Calculated properties

Q: What does ωB97X-D3(BJ) give for gaseous CuCl(thf) (name: chloro(tetrahydrofuran)copper)?
A: The net atomic charge of copper in the Hirshfeld scheme is 0.25 e, the net atomic charge of chlorine in the Hirshfeld scheme is -0.47 e and the Hirshfeld charge on the tetrahydrofuran ligand is 0.22 e.